DFT results

Calculations on Rh2IrAu (P4/mmm) with r²SCAN yield a Rh 4d contribution to N(EF) in states per eV per Rh atom of 0.91, an Ir 5d contribution to N(EF) in states per eV per Ir atom of 1.06 and an Au 5d contribution to N(EF) in states per eV per Au atom of 0.21.

With r²SCAN, we obtain for La2CoP (Amm2) a La 5d contribution to N(EF) in states per eV per La atom of 0.51, a La 4f contribution to N(EF) in states per eV per La atom of 0.062, a Co 3d contribution to N(EF) in states per eV per Co atom of 0.41 and a P 3p contribution to N(EF) in states per eV per P atom of 0.062.

Calculations on trigonal sodium americium antimonide (Na3AmSb2) (P-3m1) with r2SCAN+rVV10 yield an Am 6d contribution to N(EF) in states per eV per Am atom of 0.17, an Am 5f contribution to N(EF) in states per eV per Am atom of 1.26, a Sb 5s contribution to N(EF) in states per eV per Sb atom of 0.006 and a Sb 5p contribution to N(EF) in states per eV per Sb atom of 0.57.

Calculations on Mn4Zn2CN (P-3m1) with r²SCAN yield a Mn 3d contribution to N(EF) in states per eV per Mn atom of 0.77, a Zn 3d contribution to N(EF) in states per eV per Zn atom of 0.015, a C 2p contribution to N(EF) in states per eV per C atom of 0.19 and a N 2p contribution to N(EF) in states per eV per N atom of 0.086.

With r²SCAN, we obtain for hexagonal plutonium rhodium boride (PuRh3B2) (P6/mmm) a Pu 6d contribution to N(EF) in states per eV per Pu atom of 0.16, a Pu 5f contribution to N(EF) in states per eV per Pu atom of 0.85, a Rh 4d contribution to N(EF) in states per eV per Rh atom of 0.40 and a B 2p contribution to N(EF) in states per eV per B atom of 0.11.

With r²SCAN, we obtain for rhombohedral chromium manganese gallium carbide (CrMnGaC) (R3m) a Cr 3d contribution to N(EF) in states per eV per Cr atom of 0.78, a Mn 3d contribution to N(EF) in states per eV per Mn atom of 0.15, a Ga 4s contribution to N(EF) in states per eV per Ga atom of 0.014, a Ga 4p contribution to N(EF) in states per eV per Ga atom of 0.11 and a C 2p contribution to N(EF) in states per eV per C atom of 0.088.

With r²SCAN, we obtain for orthorhombic LaNiIn intermetallic (Pnma) a La 5d contribution to N(EF) in states per eV per La atom of 0.48, a La 4f contribution to N(EF) in states per eV per La atom of 0.056, a Ni 3d contribution to N(EF) in states per eV per Ni atom of 0.23, an In 5s contribution to N(EF) in states per eV per In atom of 0.025 and an In 5p contribution to N(EF) in states per eV per In atom of 0.24.

With r²SCAN, we obtain for triclinic Ag3Ga4 intermetallic (P-1) an Ag 4d contribution to N(EF) in states per eV per Ag atom of 0.054, a Ga 4s contribution to N(EF) in states per eV per Ga atom of 0.087 and a Ga 4p contribution to N(EF) in states per eV per Ga atom of 0.30.

Calculations on orthorhombic LaNiZn2Ga intermetallic (Imm2) with r²SCAN yield a La 5d contribution to N(EF) in states per eV per La atom of 1.29, a La 4f contribution to N(EF) in states per eV per La atom of 0.11, a Ni 3d contribution to N(EF) in states per eV per Ni atom of 0.73, a Zn 3d contribution to N(EF) in states per eV per Zn atom of 0.017, a Ga 4s contribution to N(EF) in states per eV per Ga atom of 0.043 and a Ga 4p contribution to N(EF) in states per eV per Ga atom of 0.82.

With r²SCAN, we obtain for tetragonal PdPb2 intermetallic (I4/mcm) a Pd 4d contribution to N(EF) in states per eV per Pd atom of 0.30, a Pb 6s contribution to N(EF) in states per eV per Pb atom of 0.099 and a Pb 6p contribution to N(EF) in states per eV per Pb atom of 0.45.

With r²SCAN, we obtain for tetragonal Y2RuAu intermetallic (P4/mmm) an Y 4d contribution to N(EF) in states per eV per Y atom of 0.45, a Ru 4d contribution to N(EF) in states per eV per Ru atom of 0.52 and an Au 5d contribution to N(EF) in states per eV per Au atom of 0.098.

With r²SCAN, we obtain for tetragonal Ba2CuZn7 intermetallic (P-4m2) a Ba 5d contribution to N(EF) in states per eV per Ba atom of 0.99, a Cu 3d contribution to N(EF) in states per eV per Cu atom of 0.075 and a Zn 3d contribution to N(EF) in states per eV per Zn atom of 0.006.

Calculations on orthorhombic NiBi2 intermetallic (Pnma) with r2SCAN+rVV10 yield a Ni 3d contribution to N(EF) in states per eV per Ni atom of 0.44, a Bi 6s contribution to N(EF) in states per eV per Bi atom of 0.033 and a Bi 6p contribution to N(EF) in states per eV per Bi atom of 0.37.

With r2SCAN+rVV10, we obtain for trigonal HgSbP (P3m1) a Hg 5d contribution to N(EF) in states per eV per Hg atom of 0.009, a Sb 5s contribution to N(EF) in states per eV per Sb atom of 0.047, a Sb 5p contribution to N(EF) in states per eV per Sb atom of 0.26 and a P 3p contribution to N(EF) in states per eV per P atom of 0.25.

With r²SCAN, we obtain for Cu5Ga (R32) a Cu 3d contribution to N(EF) in states per eV per Cu atom of 0.092, a Ga 4s contribution to N(EF) in states per eV per Ga atom of 0.080 and a Ga 4p contribution to N(EF) in states per eV per Ga atom of 0.42.

With r²SCAN, we obtain for tetragonal Sr5Zn2Al intermetallic (I4/mcm) a Sr 4d contribution to N(EF) in states per eV per Sr atom of 0.55, a Zn 3d contribution to N(EF) in states per eV per Zn atom of 0.005 and an Al 3p contribution to N(EF) in states per eV per Al atom of 0.54.